Crystal & Symmetry & Case & Theory & Remark & Result \\
\hline
α-aluminium oxide & R-3c & Hf replacing Al paired with Ca replacing Al, charge -1, spin 1/2, about C3 symmetry, nucleus: O with 3 Al at 1.83 to 1.97 Å and 1 Hf at 2.06 Å, 2.06 Å from the atom with the most spin, mean of 3 alike & PBEsol on HSE06 geometries & - & ¹⁷O A_iso 0.71 MHz; anisotropic ¹⁷O hyperfine coupling constant b (A∥ = a + 2b) -2.72 MHz; ¹⁷O quadrupolar coupling constant C_Q 2.48 MHz; Voronoi atomic spin population ρ 0.040 electrons \\
bare C54-TiSi2(001) & - & surface Ti atom (bonded to 7 Si, and to C of the adsorbate; level with the adsorbate-free surface's top heavy atom) beside intact adsorbed BMe3, coverage 0.64 per nm² & r2SCAN+rVV10 & the thin slab distorts; the surface is metastable, as it has a lower form; a bond of the surface opens & shortest Ti–Si bond 2.57 angstrom; maximum Ti–Si bond length 2.85 angstrom; r(Ti_surf–C_ads) 2.68 angstrom \\
the aqueous cleavage of the Si-Si bond of Si(OH)F-Si on an edge of a ten-atom cage cut from silicon and capped with H, as on a (100) face (a cluster model of silicon) by water (helped by NH3) & - & 3 further explicit waters, etchant at 1 mol/L, associative path & ωB97M-V/C-PCM//B3LYP-D4 & this method missed its lab check & Gibbs free energy of activation ΔG‡ at 25 °C for the greatest climb from the reactants or any previously reached minimum 50.7 kJ mol⁻¹; common logarithm of the transition-state theory (TST) rate per bond per second in 1 molar etchant at 25 °C 3.9 \\
the reaction 1/14 Mo5Si3(s) + SiH2Cl2(g) → 5/14 MoSi2(s) + 1/2 SiCl4(g) + H2(g) & - & - & optB88-vdW//rev-vdW-DF2 & not checked against measurements & ΔE_rxn (electronic) -0.26 eV; free energy of reaction, ΔG_r, at 200 °C and a partial pressure of 1 bar for each gas -0.43 eV; free energy of reaction, ΔG_r, at 300 °C and a partial pressure of 1 bar for each gas -0.46 eV; free energy of reaction, ΔG_r, at 400 °C and a partial pressure of 1 bar for each gas -0.49 eV \\
H-terminated diamond(100)-(2×1) with one H per dimer atom & - & etch step H2O2(g) → H2O (near the surface, with no covalent bond to it) + O (on a further C and a further H), with the surface's C-H parted (the first reaction of H2O2 near the C-C dimer bond of (*C)2(*CH)CH), 1.01 nm² slab cell & r2SCAN+rVV10 & this method missed its lab check on barriers; another bond may react more easily & E(TS) − E(adsorbed state) 1.29 eV; transition-state energy relative to the separated reactants 1.09 eV; barrier height for the reverse reaction 4.26 eV; E_a,overall (largest rise from any state to a later one) 1.29 eV \\
amorphous SiCN:H with a hydrogen content of 21 at.% (simulation cell Si46N32C26H28) & - & one HCl molecule, at one cell's bottleneck, in a ring of 10 Si, 6 C and 4 N atoms, centred 1.77 Å from the nearest atom of the undisturbed glass, closest contact H to H 1.42 Å & r2SCAN+rVV10 & not checked against measurements; the glass is a bond-switching model; for the intact gas, which may also react with the glass & overall permeation barrier along the optimal minimum-energy path (MEP) through the glass, referenced to the isolated gas species 0.84 eV; ΔZPE (permeation barrier) 0.05 eV \\
a single Bi adatom on Si(111), with one CH3 on each top Si atom & - & unreacted with the surface & GGA-PBEsol & the same calculation in r2SCAN+rVV10 missed its lab check & energy required to remove the adatom from the surface to vacuum as a free atom 0.05 eV \\
monoclinic hafnium dioxide & - & Ta replacing Hf paired with Sn replacing Hf, spin-polarized, total moment 0 μB at charge state +1 and 1 μB at charge state 0, not the lowest-energy structure but a metastable one at charge state 0 & HSE06 + one-dimensional multiphonon theory & one charge is never the lowest (negative U); from an extrapolated curve; near or past the s-wave limit, so it only shows fast capture; such values missed their lab check badly, and real capture can be far faster & electron trapping cross-section at 300 K, direct multiphonon mechanism, trap charge +1 before capture 8.2e-14 cm²; electron trapping cross-section at 150 K, direct multiphonon mechanism, trap charge +1 before capture 1.4e-13 cm²; electron trapping cross-section at 450 K, direct multiphonon mechanism, trap charge +1 before capture 6.1e-14 cm²; direct multiphonon electron capture coefficient at 300 K for the defect in charge state +1 7.7e-07 cm³/s; thermal activation energy of σ_n near 300 K, electron capture at q = +1 -0.02 eV \\
4H-carborundum & - & vanadium replacing Si paired with F replacing C, 4H polytype, charge +1, spin 3/2, on the hexagonal site of C and the quasi-cubic site of Si, about C1 symmetry, nucleus: Si with 4 C at 1.85 to 1.89 Å, 3.08 Å from the atom with the most spin & PBEsol on HSE06 geometries & this charge is never the stable one; a state with opposed spins is lower; the ground state is unsure; the isotropic part lacks core polarization & ²⁹Si isotropic hyperfine coupling constant -24.8 MHz; anisotropic part b of the silicon-29 hyperfine interaction (where A∥ = a + 2b) -0.76 MHz \\
gaseous SbCl3(py)⁺ & - & doublet, cation of: trichloro(pyridine)antimony & ωB97X-D3(BJ) & - & ZPVE 2.611 eV \\
Ir in place of one N atom 2.1 Å below the TiN(100) surface & - & Ir relaxes off the site & r2SCAN+rVV10 on rescaled rev-vdW-DF2 geometries & the same calculation in rev-vdW-DF2 missed its lab check on pure metals & substitution energy of Ir for N, Ir from solid Ir, N returned to gaseous NH3 minus 3/2 H2 6.70 eV; impurity segregation energy, E(this site) − E(same site type 4.3 Å deep) -0.58 eV \\
a-In–Ga–Zn–O with cation ratio In:Ga:Zn = 2:1:1 & - & O atom (bonded to 3 In and 1 Zn at 2.00 to 2.28 Å), defect-free, melt-quenched sample 8 & HSE06 on r2SCAN geometries & such values missed their lab check; a learned potential made the glass & ¹⁷O QCC (C_Q) 2.85 MHz \\
a-InGaZnO4 (6.9 OH/nm²) & - & band of the Zn-O stretch of O bonded to Al and two Zn (2 modes per cell) at the reacting site after the step O-H* + O-AlCl2* → (O)2AlCl* + HCl (earlier: AlCl3 monomer binds at O-H and loses Cl as HCl), 1.2 nm² per periodic cell & GGA-PBEsol & not checked against measurements; one small patch, and a learned potential made the glass; other bonds also changed, which the equation doesn't show; the product may have lower forms & infrared intensity I_⊥ (per cell, field perpendicular to the surface plane) 21 km/mol \\
a-In–Ga–Zn–O with cation ratio In:Ga:Zn = 1:2:1 & - & Ga atom (bonded to 5 O at 1.84 to 1.94 Å), defect-free, melt-quenched sample 6 & r²SCAN & such values missed their lab check; a learned potential made the glass & C_Q(⁷¹Ga) 8.0 MHz; η (EFG) 0.65 \\
In-Zn-O in the amorphous phase (In:Zn at. ratio 2:1) & - & Zn atom (bonded to 4 O; 3.73 Å from the defect) at interstitial H (charge +1; as a hydroxyl; nearest metals Zn at 2.4 Å, In at 2.5 Å, Zn at 2.5 Å, In at 2.9 Å and Zn at 3.1 Å) & r²SCAN & such values missed their lab check; a learned potential made the glass & C_Q(⁶⁷Zn) 16.5 MHz; η (EFG) 0.82 \\
gas-phase oxidative-addition pathway from Ru(CH2CHCHCH2)(CO)2 + GeH4 to RuH(CH2CHCHCH2)(GeH3)(CO)2 & - & - & ωB97X-D3(BJ) & - & net charge on the Ru atom in reactant 1 by Hirshfeld partitioning 0.31 e; internuclear distance of the reacting Ge–H bond in the second reactant 1.53 angstrom; Mayer's bond order for the reacting germanium-hydrogen bond in the second-listed reactant 0.96; Hirshfeld partial charge on the Ge atom of the second reactant 0.24 e \\